DFT results

At the one-shot HSE06 on r2SCAN+rVV10 orbitals and geometries level, an antipolar o-ZrO2 (001) film (Pbca, freestanding, 6 cation layers thick) (a × b × c = 10.1 × 5.3 × 5.1 Å for indexing, unterminated, 1 Si_Zr in a 53 Å² surface cell, dopants in the sub-surface cation layer) (remark: not checked against measurements) shows a Si dopant formation energy with α-cristobalite as the source and m-ZrO2 as the sink of 0.834 eV per Si.